DFT results

With HSE06 on r²SCAN geometries, we obtain for an O atom (bonded to 3 In and 1 Zn at 2.04 to 2.28 Å) in amorphous InGaZnO4 of low density (5.53 g/cm³) (defect-free, quenched sample 4) (remark: such values missed their lab check; a learned potential made the glass) a quadrupole coupling C_Q of ¹⁷O of 3.64 MHz.